Formula; Space group; Functional; Result
MoMn₄BP; Cmc2₁; DFT (PBE); magnetic moment per atom 0.33 μB/atom
CaHF; F4̄3m; DFT-LDA; "lowest optical-branch frequency at the BZ center (negative for an imaginary mode) 280.9 cm⁻¹; mean high-frequency relative permittivity 3.002; mean long-wavelength refractive index 1.732; Δn (ne − no) 0.000"